According to ωB97M(2) with measured sublimation enthalpies and rev-vdW-DF2's formation energy of the solid, the reaction TaF$_5$(g) + 13/4 SiH$_4$(g) → TaSi$_2$(s) + 5/4 SiF$_4$(g) + 13/2 H$_2$(g) (remark: the same calculation in ωB97M-V missed its lab check) has a ΔH$_r$ at 298 K of -3.20 eV. According to ωB97M-V with measured sublimation enthalpies, the reaction RuCl2(CO)3(g) + 1/2 N2H4(g) → Ru(s) + 3 CO(g) + 1/2 N2(g) + 2 HCl(g) (remark: this method missed its lab check) has a ΔH$_r$ at 298 K of 0.21 eV. At the ωB97M-V with measured sublimation enthalpies level, the reaction Mo(CH2CHCH2)Cp(CO)2(g) + 8 NH3(g) → Mo(s) + 8 HCN(g) + 2 CO(g) + 13 H2(g) (remark: this method missed its lab check) shows a ΔH$_r$ at 298 K of 14.56 eV. According to ωB97M(2) with measured sublimation enthalpies and rev-vdW-DF2's formation energy of the solid, the reaction 1/2 Co2(CO)8(g) + 2 SiH3CH3(g) → CoSi2(s) + 4 CO(g) + 2 H2(g) + 2 CH4(g) (remark: the same calculation in ωB97M-V missed its lab check) has a ΔH$_r$ at 298 K of 2.06 eV. According to ωB97M(2) with measured sublimation enthalpies and rev-vdW-DF2's formation energy of the solid, the reaction 8 AlH3(N(CH3)3)(g) + TaBr5(g) → Al3Ta(s) + 5 AlH2Br(g) + 8 N(CH3)3(g) + 7 H2(g) (remark: the same calculation in ωB97M-V missed its lab check) has a ΔH$_r$ at 298 K of 2.38 eV. At the ωB97M-V with measured sublimation enthalpies level, the reaction Ir(MeCp)(chd)(g) + 6 N2H4(g) → Ir(s) + 12 HCN(g) + 27/2 H2(g) (chd: 1,3-cyclohexadiene) (remark: this method missed its lab check) shows a ΔH$_r$ at 298 K of 9.86 eV. At the CCSD(T) with measured sublimation enthalpies and rev-vdW-DF2's formation energy of the solid level, the reaction RhH(PF3)4(g) + Al(CH3)3(g) → RhAl(s) + 4 PF3(g) + C2H6(g) + CH4(g) shows a ΔH$_r$ at 298 K of -1.32 eV. At the ωB97M(2) with measured sublimation enthalpies and rev-vdW-DF2's formation energy of the solid level, the reaction Al(CH3)3(g) + RuO4(g) + 9/2 H2(g) → RuAl(s) + C2H6(g) + CH4(g) + 4 H2O(g) (remark: the same calculation in ωB97M-V missed its lab check) shows a ΔH$_r$ at 298 K of -9.60 eV. At the ωB97M(2) with measured sublimation enthalpies and rev-vdW-DF2's formation energy of the solid level, the reaction Al(CH3CH(CH2)CH3)3(g) + Co(EtCp)2(g) → CoAl(s) + 2 cyclo[C(CHCH3)CHCHCHCH](g) + CH3CH(CH3)CH3(g) + 2 CH3C(CH2)CH3(g) + 3/2 H2(g) (remark: the same calculation in ωB97M-V missed its lab check) shows a ΔH$_r$ at 298 K of 2.90 eV. According to ωB97M(2) with measured sublimation enthalpies and rev-vdW-DF2's formation energy of the solid, the W(CH$_3$)$_6$(g)/Si$_2$H$_6$(g) process that deposits one formula unit of solid WSi$_2$ and evolves 3 H$_2$(g) and 6 CH$_3$(g) (remark: the same calculation in ωB97M-V missed its lab check) has a ΔH$_r$ at 298 K of 5.34 eV. According to ωB97M(2) with measured sublimation enthalpies and rev-vdW-DF2's formation energy of the solid, the reaction 2 Ru(CO)5(g) + Si3H8(g) → Ru2Si3(s) + 10 CO(g) + 4 H2(g) (remark: the same calculation in ωB97M-V missed its lab check) has a ΔH$_r$ at 298 K of 0.72 eV. According to CCSD(T) with measured sublimation enthalpies and rev-vdW-DF2's formation energy of the solid, the reaction Ti(CH3)Cl3(g) + 7/2 SiH3N(CH3)2(g) → TiSi2(s) + 7/2 CH3NCH2(g) + 3/2 SiCl2(g) + 13/2 H2(g) + CH4(g) has a ΔH$_r$ at 298 K of 5.07 eV. According to ωB97M-V with measured sublimation enthalpies and rev-vdW-DF2's formation energy of the solid, the reaction RuH2(PF3)4(g) + SiH3CH3(g) → RuSi(s) + 4 PF3(g) + 2 H2(g) + CH4(g) (remark: this method missed its lab check) has a ΔH$_r$ at 298 K of 0.38 eV. According to ωB97M(2) with measured sublimation enthalpies and rev-vdW-DF2's formation energy of the solid, the reaction Ti(CH3)Cl3(g) + 5 Al(CH3)2Cl(g) + 7/2 H2(g) → TiAl(s) + 4 Al(CH3)Cl2(g) + 7 CH4(g) (remark: the same calculation in ωB97M-V missed its lab check) has a ΔH$_r$ at 298 K of -4.84 eV. According to CCSD(T) with measured sublimation enthalpies and rev-vdW-DF2's formation energy of the solid, the reaction 7 AlH3(N(CH3)3)(g) + TiI4(g) → Al3Ti(s) + 4 AlH2I(g) + 7 N(CH3)3(g) + 13/2 H2(g) has a ΔH$_r$ at 298 K of 2.72 eV. According to ωB97M-V with measured sublimation enthalpies, the reaction Rh(acac)(CO)2(g) + 27/4 O2(g) → Rh(s) + 7 CO2(g) + 7/2 H2O(g) (acac: acetylacetonate) (remark: this method missed its lab check) has a ΔH$_r$ at 298 K of -30.27 eV. According to ωB97M(2) with measured sublimation enthalpies and rev-vdW-DF2's formation energy of the solid, the reaction Ni(CH2CHCH2)Cp(g) + 2 SiH3Cl(g) → NiSi2(s) + 4 C2H2(g) + 3 H2(g) + 2 HCl(g) (remark: the same calculation in ωB97M-V missed its lab check) has a ΔH$_r$ at 298 K of 8.64 eV. According to ωB97M(2) with measured sublimation enthalpies and rev-vdW-DF2's formation energy of the solid, the deposition of NiSi(s) from Ni(PF$_3$)$_4$(g) and 1/3 Si$_3$H$_8$(g), releasing 4 PF$_3$(g) and 4/3 H$_2$(g) (remark: the same calculation in ωB97M-V missed its lab check) has a ΔH$_r$ at 298 K of 2.42 eV. At the CCSD(T) with measured sublimation enthalpies and rev-vdW-DF2's formation energy of the solid level, the reaction MoCl5(g) + 13/2 Si2Cl6(g) → MoSi2(s) + 11 SiCl4(g) shows a ΔH$_r$ at 298 K of -7.59 eV. At the ωB97M(2) with measured sublimation enthalpies and rev-vdW-DF2's formation energy of the solid level, the reaction 3 Ir(acac)3(g) + 1/2 Si2Cl6(g) + 15 H2(g) → Ir3Si(s) + 9 CH3CHCH2(g) + 9 CH2CO(g) + 3 HCl(g) + 9 H2O(g) (acac: acetylacetonate) (remark: the same calculation in ωB97M-V missed its lab check) shows a ΔH$_r$ at 298 K of 10.29 eV. According to ωB97M(2) with measured sublimation enthalpies and rev-vdW-DF2's formation energy of the solid, the reaction ScCp2Cl(g) + 4 AlH3(N(CH3)3)(g) → Al3Sc(s) + AlCl(g) + 2 CpH(g) + 4 N(CH3)3(g) + 5 H2(g) (remark: the same calculation in ωB97M-V missed its lab check) has a ΔH$_r$ at 298 K of 3.66 eV. At the CCSD(T) with measured sublimation enthalpies and rev-vdW-DF2's formation energy of the solid level, the reaction NbH3Cp2(g) + 4 SiH4(g) → NbSi2(s) + 2 cyclo[CH(SiH3)CHCHCHCH](g) + 13/2 H2(g) shows a ΔH$_r$ at 298 K of -1.09 eV. According to ωB97M(2) with measured sublimation enthalpies and rev-vdW-DF2's formation energy of the solid, the reaction Cu(P(CH3)3)(acac)(g) + 3 Al(CH3)3(g) → CuAl2(s) + Al(acac)(CH3)2(g) + P(CH3)3(g) + 7/16 CH2CCHCCH(g) + 77/16 CH4(g) (acac: acetylacetonate) (remark: the same calculation in ωB97M-V missed its lab check) has a ΔH$_r$ at 298 K of -2.73 eV. At the ωB97M(2) with measured sublimation enthalpies and rev-vdW-DF2's formation energy of the solid level, the reaction Ir(acac)(CO)2(g) + 2 AlI3(g) → IrAl(s) + Al(acac)I2(g) + 2 CO(g) + 2 I2(g) (acac: acetylacetonate) (remark: the same calculation in ωB97M-V missed its lab check) shows a ΔH$_r$ at 298 K of 1.29 eV. According to CCSD(T) with measured sublimation enthalpies and rev-vdW-DF2's formation energy of the solid, the reaction IrH(PF3)4(g) + SiH3CH3(g) → IrSi(s) + 4 PF3(g) + 3/2 H2(g) + CH4(g) has a ΔH$_r$ at 298 K of 0.77 eV. At the CCSD(T) with measured sublimation enthalpies and rev-vdW-DF2's formation energy of the solid level, the reaction 2 IrCp(CO)2(g) + 11 AlH3(N(CH3)3)(g) → Ir2Al9(s) + 2 AlCp(g) + 11 N(CH3)3(g) + 4 CO(g) + 33/2 H2(g) shows a ΔH$_r$ at 298 K of -1.07 eV. At the CCSD(T) with measured sublimation enthalpies and rev-vdW-DF2's formation energy of the solid level, the reaction 3 Mo(CO)6(g) + 1/2 Si2H6(g) → Mo3Si(s) + 18 CO(g) + 3/2 H2(g) shows a ΔH$_r$ at 298 K of 6.11 eV. According to ωB97M-V with measured sublimation enthalpies and rev-vdW-DF2's formation energy of the solid, the reaction 4 Ru(tmm)(CO)3(g) + 95/3 Al(CH3)3(g) + 16/3 H2(g) → Ru4Al13(s) + 56/3 AlH(CH3)2(g) + 8 C2H2(g) + 12 CO(g) + 173/3 CH3(g) (tmm: trimethylenemethane) (remark: this method missed its lab check) has a ΔH$_r$ at 298 K of 121.23 eV. At the ωB97M-V with measured sublimation enthalpies and rev-vdW-DF2's formation energy of the solid level, the reaction [NiCl2]2(g) + 8/7 SiH3CH3(g) → Ni2Si(s) + 1/7 SiCl4(g) + 8/7 CH3(g) + 24/7 HCl(g) (remark: this method missed its lab check) shows a ΔH$_r$ at 298 K of -0.94 eV. According to ωB97M(2) with measured sublimation enthalpies and rev-vdW-DF2's formation energy of the solid, the reaction Rh(Me-amd)(CO)2(g) + 3 SiH2Cl2(g) → RhSi(s) + 2 SiHCl3(g) + CH3NCCH2(g) + HCN(g) + 2 CO(g) + 7/2 H2(g) (Me-amd: N,N'-dimethylacetamidinate) (remark: the same calculation in ωB97M-V missed its lab check) has a ΔH$_r$ at 298 K of 1.75 eV. According to CCSD(T) with measured sublimation enthalpies and rev-vdW-DF2's formation energy of the solid, the reaction 3 IrF6(g) + 19 SiH2I2(g) → Ir3Si5(s) + 9/2 SiF4(g) + 19/2 SiI4(g) + 19 H2(g) has a ΔH$_r$ at 298 K of -54.33 eV.